Computed values

Calculations on RhLi$_{7}$ (#225) (strained +2.25% in shear between [001] and [110]) with SCAN+rVV10 yield a density of states within about 0.2 eV of the Fermi energy of 0.377 states/eV per atom, an elastic strain energy of 1.379 meV/atom and a shear component of the stress tensor of 0.479 GPa.
With r²SCAN, we obtain for Mn$_{4}$FePtNi$_{4}$ (#99) ((001)-plane biaxial strain: +1.6%, cell clamped out of plane) a density of states within about 0.2 eV of the Fermi energy of 0.579 states/eV per atom, a spin polarization P close to the Fermi level of -50.59 % and a maximum site-projected spin moment of 3.795 μB.